Simulation summary

| Compound | Case | Method | Remark | Result |
|---|---|---|---|---|
| reconstructed, initially unterminated m-HfO₂(001) with 2 Cl substituting for each O (5.7 per nm²) | recoil ejection of HfCl from the surface, simulated at 0 K in a 1.06 nm² cell, one trajectory: HfCl (2 Hf-O and 3 Hf-Cl bonds to the surface, Hf 2.26 Å below the highest atom) kicked as a whole along the outward normal with 10.42 eV, the departing fragment being the kicked atoms plus any ligands held on them, less any that have broken away | r²SCAN molecular dynamics | may be off, as the trajectory didn't conserve energy well | normal kinetic energy of the departing fragment at 344.74 fs 0.35 eV; normal kinetic energy of the departing fragment at 553.18 fs 0.05 eV; normal kinetic energy of the departing fragment at 734.17 fs 0.29 eV; normal kinetic energy of the departing fragment at 863.11 fs 0.13 eV; normal kinetic energy of the departing fragment at 960.09 fs 0.37 eV |
| α-quartz SiO2(0001) with 9.7 geminal silanols per nm² | recoil ejection of Si(OH)2 from the surface, kick along the outward normal to the group Si(OH)2 as a whole, which has 2 Si-O bonds to the surface and whose Si lies 1.00 Å below the highest atom, 1.44 nm² cell at 0 K, one trajectory after a recoil of 17.04 eV, the departing fragment being the kicked atoms with any ligands that hung on them, less any that have broken away | r²SCAN molecular dynamics | may be off, as the trajectory didn't conserve energy well | normal kinetic energy of the departing fragment at 183.05 fs 0.27 eV; normal kinetic energy of the departing fragment at 254.7 fs 0.30 eV; normal kinetic energy of the departing fragment at 310.47 fs 0.11 eV |